We ran a learned potential, on a structure that it relaxed and DFT didn't on BaMg3Ge2 (space group No. 12) (partner: Al(111)) and found that its work of adhesion to Al(111) from a machine-learning potential (structure relaxed with the potential, not with DFT) is 1.40 J m⁻².